First-principles data

With HSE12s, we obtain for W3Ti (Pm-3n) a density of states within about 0.2 eV of the Fermi energy of 0.883 states/eV per atom.
Calculations on ScZrSnC (P63mc) with PBEsol yield a density of states within about 0.2 eV of the Fermi energy of 0.268 states/eV per atom, an arithmetic mean of the Voigt and Reuss shear moduli of 81.87 GPa, a Young's modulus (Voigt–Reuss–Hill average) of 199.8 GPa, an elastic tensor component C11 of 239.7 GPa, an elastic tensor component C12 of 64.86 GPa and an elastic tensor component C13 of 59.68 GPa.
Calculations on V4WRu (Cmmm) (-3% biaxial strain in the (001) plane, other dimensions held) with PBEsol yield a density of states within about 0.2 eV of the Fermi energy of 0.472 states/eV per atom, an E(ε) − E(0) of 45.91 meV per atom and a mean in-plane normal stress in the tension-positive convention of -19.78 GPa.
With r2SCAN, we obtain for VNi2Zn (P4/mmm) a density of states within about 0.2 eV of the Fermi energy of 0.611 states/eV per atom, an average Fermi velocity of 3.902 10⁵ m/s, a free-carrier plasma energy averaged over all directions of 5.172 eV, an ab-plane unscreened plasma frequency of 5.030 eV, an intraband plasma energy for polarisation parallel to the c axis of 5.446 eV and a directionally averaged resistivity–mean free path product of 8.986 10⁻¹⁶ Ω m².
Calculations on Au2CuAl (P4/mmm) (on the lattice of Pt2CuAl) with rev-vdW-DF2 yield a density of states within about 0.2 eV of the Fermi energy of 0.284 states/eV per atom and an average Fermi velocity of 10.79 10⁵ m/s.
Calculations on La2Ru2GeSi (P4mm) (at 8 GPa) with r2SCAN yield a density of states within about 0.2 eV of the Fermi energy of 0.726 states/eV per atom.
Calculations on NbRuMo2 (Imm2) with BEEF-vdW yield a density of states within about 0.2 eV of the Fermi energy of 1.014 states/eV per atom and an average Fermi velocity of 3.688 10⁵ m/s.
Calculations on 3R-niobium disulphide (R3m) with r2SCAN+D3(BJ) yield a density of states within about 0.2 eV of the Fermi energy of 0.924 states/eV per atom and an average Fermi velocity of 2.184 10⁵ m/s.
With HSE06, we obtain for SrPtSi3 (I4mm) a density of states within about 0.2 eV of the Fermi energy of 0.254 states/eV per atom, an arithmetic mean of the Voigt and Reuss shear moduli of 63.91 GPa, a Young's modulus (Voigt–Reuss–Hill average) of 160.2 GPa, an elastic tensor component C11 of 185.3 GPa, an elastic tensor component C12 of 58.13 GPa and an elastic tensor component C13 of 72.96 GPa.
Calculations on TaWNbRu (F-43m) with AM05 yield a density of states within about 0.2 eV of the Fermi energy of 0.564 states/eV per atom.
Calculations on W2IrPt (Cmmm) with SCAN yield a density of states within about 0.2 eV of the Fermi energy of 0.497 states/eV per atom and an average Fermi velocity of 5.422 10⁵ m/s.
With rVV10, we obtain for PdNO2F6 (Cmmm) (at 1.5 GPa) a density of states within about 0.2 eV of the Fermi energy of 0.617 states/eV per atom, a spin polarization near E_F of -62.21 % and a largest local spin magnetic moment μ_spin of 0.348 Bohr magnetons.